Within LAK ΔSCF on r2SCAN geometries, a Ga atom (neighbours O at 1.82, 1.83, 1.87 and 1.89 Å; nearest metal Ga at 2.97 Å) in amorphous InGaZnO4 (defect-free, quenched sample 4) (remark: not checked against measurements; a learned potential made the glass) is found to have a core-level Ga 2p binding-energy shift (relative to its element's mean in the defect-free film) of -0.09 eV.

Within LAK ΔSCF on r2SCAN geometries, a Ga atom (neighbours O at 1.82, 1.84, 1.86 and 1.91 Å; nearest metal Ga at 2.97 Å; 2.85 Å from the defect) at an O vacancy (charge +2; the missing O was bonded to 3 Ga; nearest metals Ga at 2.6 Å, Ga at 2.8 Å, Ga at 2.8 Å, Ga at 3.0 Å and Ga at 3.2 Å) in amorphous Ga2O3 (a-Ga2O3) (remark: not checked against measurements; a learned potential made the glass; without the cell's charged background, about 0.2 eV higher per unit of positive charge) is found to have a core-level Ga 2p binding-energy shift (relative to its element's mean in the defect-free film) of 0.58 eV.